Calculated properties

orthorhombic SrTeSe3 (Pnma, #62), Se monovacancy, site 4c at 0.47 0.25 0.12, in the growth that favours it most by r2SCAN+rVV10 with HSE06 band edges (remark: further charges may be stable) -> midgap formation energy 0.69 eV